Simulation summary

- c-In2O3, gallium atom occupying an indium lattice site, at the 8a Wyckoff position with 6 O nearest neighbours, average distance 2.18 Å: hybrid DFT (HSE06) minimum Ga–O interatomic distance in charge state 0 2.05 Å, Ga dopant offset from the lattice site at q = 0 0.00 Å